- AgSbSeS2 (Cm): r²SCAN mean Se–neighbor distance (3 nearest neighbors) 2.616 Å, mean S–neighbor distance (3 nearest neighbors) 2.589 Å
- Ga4Al2In2TeSe3S4 (Cm): rev-vdW-DF2 mean Se–neighbor distance (3 nearest neighbors) 2.489 Å, mean Te–neighbor distance (3 nearest neighbors) 2.634 Å
- SnGeSe2 (P2_1/c): r2SCAN+rVV10 mean Se–neighbor distance (3 nearest neighbors) 2.666 Å
- TaPt2Se5Te (Cm): r2SCAN+D3(BJ) mean Se–neighbor distance (3 nearest neighbors) 2.572 Å
- Hf3TaS2Te3Se3 (Pm): r2SCAN+D3(BJ) mean Se–neighbor distance (3 nearest neighbors) 2.639 Å, mean Te–neighbor distance (3 nearest neighbors) 2.853 Å
- Mg2Ge2Se2STe3 (Cm): r²SCAN mean Se–neighbor distance (3 nearest neighbors) 2.740 Å, mean S–neighbor distance (3 nearest neighbors) 2.533 Å
- TaSeS (Pm): r2SCAN+D3(BJ) mean Se–neighbor distance (3 nearest neighbors) 2.598 Å, mean S–neighbor distance (3 nearest neighbors) 2.459 Å
- Pt3TeSe5 (Cm): r2SCAN+D3(BJ) mean Se–neighbor distance (3 nearest neighbors) 2.529 Å
- Ga8Te5SeS2 (Pm): r2SCAN+D3(BJ) mean Se–neighbor distance (3 nearest neighbors) 2.481 Å, mean S–neighbor distance (3 nearest neighbors) 2.393 Å
- Al6Te7Se (Pm): rev-vdW-DF2 mean Se–neighbor distance (3 nearest neighbors) 2.691 Å, mean Te–neighbor distance (3 nearest neighbors) 2.756 Å
- TaPbSeS (C2/m): r²SCAN mean Se–neighbor distance (3 nearest neighbors) 2.590 Å, mean S–neighbor distance (3 nearest neighbors) 2.479 Å